When the surface reaction CNH* → CN* + H* on the Si-terminated MnP-type RhSi(011) surface (axes b < a < c) is calculated with optB88-vdW//rev-vdW-DF2 (remark: the same calculation in rev-vdW-DF2 missed its lab check), the transition-state energy relative to the adsorbed reactant is 0.91 eV. When the reaction Ta(C2H4)(CH3)3Cl* → Ta(CH3)3Cl* + C2H4* on Al-terminated Al3Ta(110) is calculated with rev-vdW-DF2 (remark: this method missed its lab check; a lower path, on which other bonds change too, may exist), the transition-state energy relative to the adsorbed reactant is 1.47 eV. We ran optB88-vdW//rev-vdW-DF2 on CHCHCHC(C)C* → CHCHCH* + CCC* on Ni/Si-terminated NiSi(111) (remark: the same calculation in rev-vdW-DF2 missed its lab check) and found that its transition-state energy relative to the adsorbed reactant is 0.83 eV. We ran r2SCAN+rVV10//rev-vdW-DF2 on CH3NCH* → CH3* + HCN* on Si/Ti-terminated Ti5Si3(0001) (remark: the same calculation in rev-vdW-DF2 missed its lab check; run without spin, with rev-vdW-DF2's change with spin added; the program warned about an electronic state) and found that its transition-state energy relative to the adsorbed reactant is 1.22 eV. When the bond scission of adsorbed CO2 that gives CO* and O* on platinum (111) is calculated with RPBE//rev-vdW-DF2 (remark: the reactant is unbound in this method, so this means little), the transition-state energy relative to the adsorbed reactant is 1.67 eV. When SiN(C(CH3)(NCH3))(CH3)* + Cl* formation from SiClN(C(CH3)(NCH3))(CH3)* on (100)-oriented, nickel-terminated δ-Ni2Si (axes chosen so that b < a < c) is calculated with RPBE//rev-vdW-DF2 (remark: the surface itself rearranges), the transition-state energy relative to the adsorbed reactant is 0.13 eV. When SiH3N(CH3)2* → N(CH3)2* + SiH3* on Si-terminated tetragonal MoSi2(112) is calculated with RPBE//rev-vdW-DF2, the transition-state energy relative to the adsorbed reactant is 0.41 eV and the energy of the activated complex relative to the reactant in the gas phase is 0.19 eV. When the reaction TiCl4* → TiCl3* + Cl* on Si-terminated C54-TiSi2(111) precovered with 5.9 Cl per nm² (A = 1.36 nm²) is calculated with RPBE//rev-vdW-DF2 (remark: the surface itself rearranges; the layer rearranges into a higher form than its reference, and a lower one may exist; the reactant is unbound in this method, so this means little), the transition-state energy relative to the adsorbed reactant is 0.47 eV. We ran rev-vdW-DF2 on the reaction AlH(Me-amd)* → Al(Me-amd)* + H* on Al-terminated RuAl(100) (Me-amd: N,N'-dimethylacetamidinate) (remark: this method missed its lab check) and found that its transition-state energy relative to the adsorbed reactant is 0.95 eV. When the bond scission of adsorbed POF3 that gives PF3* and O* on molybdenum (110) is calculated with optB88-vdW//rev-vdW-DF2 (remark: the same calculation in rev-vdW-DF2 missed its lab check), the transition-state energy relative to the adsorbed reactant is 0.05 eV and the energy of the activated complex relative to the reactant in the gas phase is -1.74 eV. When the bond scission of adsorbed CH3CHOH that gives CH2CHOH* and H* on rhodium (111) is calculated with rev-vdW-DF2 (remark: this method missed its lab check), the transition-state energy relative to the adsorbed reactant is 0.52 eV. When the bond scission of adsorbed HCN that gives CH* and N* on ruthenium (0001) is calculated with RPBE//rev-vdW-DF2, the transition-state energy relative to the adsorbed reactant is 0.64 eV and the energy of the activated complex relative to the reactant in the gas phase is -0.57 eV.